Computed values

Br substituting for S (site 5 of 6) in Mo4S6SeTe (Pm) (1 in 12) was studied in PBE+D3(BJ) (remark: doubtful), where its net spin moment of the cell equals 0.085 μB and its largest spin moment on one atom equals 0.027 μB.
Within PBE0, P substituting for Si (site 3 of 8) in Ge3Si4 (R3m) (4.17% P) (remark: doubtful) is found to have a net spin moment of the cell of 0.500 μB and a largest spin moment on one atom of 0.014 μB.
Within HSE03, a neutral Cd vacancy (site 6 of 6) in Cd6TeS3Se2 (Cm) (36-atom cell) (remark: doubtful) is found to have a net spin moment of the cell of 2 μB.
P at the O position (PO) in tetragonal GeO$_2$ (No. 141) (1 in 20) was studied in GGA-PBEsol, where its net spin moment of the cell equals 1 μB and its largest spin moment on one atom equals 0.377 μB.
Within GGA-PBEsol, Zr at the Y position (ZrY) in monoclinic NbYO$_4$ (No. 13) (1 in 4) is found to have a net spin moment of the cell of 1 μB.
Within GGA-PBEsol, a neutral N self-interstitial (N$_{\mathrm{i}}$) in rhombohedral GaN (No. 166) (28-atom cell) (remark: doubtful: the moment doesn't fit the electron count, so bands are partly filled on this k-mesh) is found to have a net spin moment of the cell of 0.818 μB and a largest spin moment on one atom of 0.211 μB.
Sb at the Si position (SbSi) (site 2 of 4) in rhombohedral ordered Sn$_{0.2}$Si$_{0.8}$C (No. 160) (1 in 12) was studied in r²SCAN (remark: doubtful), where its net spin moment of the cell equals 0.313 μB and its largest spin moment on one atom equals 0.034 μB.
Within PBE+D3(BJ), a neutral nitrogen-site vacancy (site 6 of 6) in In4GaAlN6 (P3m1, #156) (simulation box of 36 atoms) (remark: doubtful) is found to have a net spin moment of the cell of 0.001 μB and a largest spin moment on one atom of 0.000 μB.
N substituting for O in NiO (R-3m) (1 in 14) was studied in GGA-PBEsol, where its net spin moment of the cell equals 0.958 μB and its largest spin moment on one atom equals 1.248 μB.
Within optB88-vdW, Al at the Pb position (AlPb) in galena (PbS) (1 in 16) (remark: doubtful: the moment doesn't fit the electron count, so bands are partly filled on this k-mesh) is found to have a net spin moment of the cell of 0.629 μB and a largest spin moment on one atom of 0.315 μB.
Within GGA-PBE, In at the Si position (InSi) (site 1 of 2) in orthorhombic ordered Sn$_{0.25}$Ge$_{0.25}$Si$_{0.5}$O$_2$ (No. 35) (1 in 4) (remark: doubtful) is found to have a net spin moment of the cell of 0.336 μB and a largest spin moment on one atom of 0.063 μB.
Ag at the Pd position (AgPd) in trigonal PtPdCs$_4$C$_4$ (No. 164) (1 in 4) was studied in GGA-PBE (remark: doubtful), where its net spin moment of the cell equals 0.498 μB and its largest spin moment on one atom equals 0.021 μB.
Neutral antisite S on the W sublattice (SW) in trigonal ordered W$_{0.5}$Mo$_{0.5}$SSe (No. 156) (24-atom cell) was studied in GGA-PBE, where its net spin moment of the cell equals 0.000 μB and its largest spin moment on one atom equals 0.000 μB.
N at the O position (NO) (4-fold site) in rhombohedral ordered Hg$_{0.5}$Zn$_{0.5}$O (No. 160) (7.14% N) was studied in PBE+U, where its net spin moment of the cell equals 1.038 μB and its largest spin moment on one atom equals 0.128 μB.
The neutral Al self-interstitial (Al_i) in aluminum trichloride (R-3c) (simulation box of 32 atoms) was studied in GGA-PBE (remark: doubtful), where its net spin moment of the cell equals 0.406 μB and its largest spin moment on one atom equals 0.051 μB.
Within PBE+U, Fe at the Ga position (FeGa) in trigonal GaAs (No. 156) (1 in 18) (remark: doubtful: the moment doesn't fit the electron count, so bands are partly filled on this k-mesh) is found to have a net spin moment of the cell of 4.403 μB and a largest spin moment on one atom of 3.595 μB.